DFT-r2SCAN run on Mn2Nb (space group P6_3/mmc), (10-11) face, a half-occupied layer of Mn termination above 2 Mn finished: surface energy σ = 2.4 J m⁻²
r2SCAN with HSE06 band edges run on Ca4Ta2O9 (space group P21/c), Cl on O's site, site 4e at 0.17 0.17 0.55 (remark: further charges may be stable) finished: ZPL (h⁺ capture at q = 0) = 4.81 eV, reorganization energy for hole capture by the q = 0 defect = 0.99 eV, mean phonon energy Eph for capture of a hole by the 0 charge state = 76 meV, lower-bound Huang-Rhys factor for capture of a hole by the defect with charge 0 = 13.1, classical barrier for nonradiative hole capture in charge state 0 = 3.67 eV, PL peak position for radiative hole capture by the 0 charge state = 3.82 eV